Simulation summary

formula & system & theory & remark & result \\
\hline
CH_Se substitutional complex in monolayer 1T-SnSe2 without substrate & - & dielectric-dependent range-separated hybrid r2SCAN & such values missed their lab check & (+/-) CTL above the VBM 1.15 eV; (+/-) CTL below the CBM 1.21 eV; ε(+1/-1) vs. vacuum -5.89 eV \\
bare Al(111) & surface Al atom (bonded to 9 Al, and to Si of the adsorbate; 0.2 Å above the adsorbate-free surface's top heavy atom) beside intact adsorbed SiHCl3, coverage 0.91 per nm² & PBEsol ΔSCF on r2SCAN+rVV10 geometries & its lab check passed, but had no case like this; partly dissociated, with a bond stretched by over 18%; at best metastable, as a reacted form is lower & Al 2p3/2 core-level binding energy relative to E_F (calibrated against one experimental peak) 72.64 eV; binding energy offset of the aluminum 2p3/2 photoemission peak from the substrate's own peak 0.00 eV \\
pristine (10-10)-oriented slab of wurtzite-phase ZnO & surface O atom (bonded to 2 Zn, and to Mo of the adsorbate; level with the adsorbate-free surface's top heavy atom) beside intact adsorbed MoF6, coverage 0.75 per nm² & r2SCAN ΔSCF on r2SCAN+rVV10 geometries & its lab check passed, but had no case like this; at best metastable, as a reacted form is lower; a bond of the surface opens; less sure, as electrons probably drifted into a level that the hole pulls down & O 1s binding energy (referenced to the vacuum level of the adsorbate-free surface, calibrated to one measured line) 536.68 eV; binding energy offset of the oxygen 1s photoemission peak from the substrate's own peak 1.21 eV; final-state term of ΔE_B(O 1s) relative to the substrate peak -0.17 eV \\
N-substituted ZnTe (F-43m, Te-site dopant fraction 6.25%, dopant concentration 1.1×10²¹ cm⁻³) & periodic array of neutral dopants, at the undoped r2SCAN+rVV10 lattice, no spin-orbit coupling & HSE06 on r2SCAN geometries & not checked against measurements & doped-to-undoped band velocity ratio at the Fermi surface, corrected for supercell band folding 0.94; unfolded spectral weight at the Fermi wave vector k_F 81 %; N character of the band at the Fermi surface 1.0 %; site-projected band weight at the Fermi surface (replaced atom, before doping) 5.3 % \\
low-density a-InGaZnO4 (ρ = 5.24 g/cm³) & In atom (bonded to 4 O; 3.14 Å from the defect) at an O vacancy with one H 2.1 Å away (charge -1; as H on metal; the missing O was bonded to 2 Ga and 1 Zn; the metals nearest to the vacant site are Ga at 1.4 Å, Ga at 1.4 Å, Zn at 1.9 Å, Ga at 3.8 Å and In at 3.8 Å) & LAK on r2SCAN geometries & such values missed their lab check, which had only other elements; a learned potential made the glass; metals trap two of the electrons, and in HSE06 such forms are almost never as stable as charge +1 & nuclear quadrupole interaction constant C_Q(¹¹⁵In) 224 MHz \\
bare Au(111) & surface Au atom (bonded to 9 Au, and to Mo of the adsorbate; level with the adsorbate-free surface's top heavy atom; Au-Au 2.78 to 2.98 Å, Au-adsorbate Mo 2.64 Å) beside the adsorbed product of the step MoCl5 → MoCl4* + Cl*, coverage 0.86 per nm² & r2SCAN on r2SCAN+rVV10 geometries & the real surface's full reconstruction is left out; the product may have lower forms & atoms-in-molecules (AIM) charge on Au in the ground state -0.20 e; final-state Bader charge of Au, including the core-hole charge 0.10 e \\
fluorinated α-Al2O3(0001) with 15.3 bridging F per nm² & recoil ejection of F from the surface, kick 50° from the outward normal at a random open azimuth to the F atom, which has 2 F-Al bonds to the surface and is outermost, 1.37 nm² cell at 0 K & r2SCAN meta-GGA & - & mean d_F-Al to the surface prior to the kick 1.80 Å; initial Bader charge of the F recoil atom -0.86 e; mean Bader charge on the bonded Al neighbors before the kick 2.52 e \\
Rh(acac)(CO)2 adsorbed on Rh(111) precovered with 5.1 C2H5 per nm² & 1.57 nm² cell, acac: acetylacetonate & optB88-vdW//rev-vdW-DF2 & the same calculation in rev-vdW-DF2 missed its lab check on clean surfaces & adsorption energy ΔE_ads (exothermic negative) -1.66 eV; adsorption energy difference from the bare surface (positive if weaker) 1.61 eV \\